First-principles data

compound  case  functional  remark  log₁₀ of the uptake-rate ratio of Mo(110) to hydroxylated SiC at 250 °C  log₁₀ of the uptake-rate ratio of Mo(110) to hydroxylated SiC at 400 °C  log₁₀ of the uptake-rate ratio of Mo(110) to hydroxylated SiC at 550 °C
bare Mo(110) versus 4H-SiC(0001), with one OH on each top Si atom  initial uptake of MoOCl4 with no inhibitor, precursor at 10 Pa  transition-state theory on r²SCAN+rVV10 (no better than guessing on published processes)  this method missed its lab check on sticking probabilities; first steps on ideal surfaces, not a film's selectivity; this approach missed its lab check on selectivity; uptake on Mo(110) may be too high; uptake on hydroxylated SiC may be too high  10.9  9.7  8.9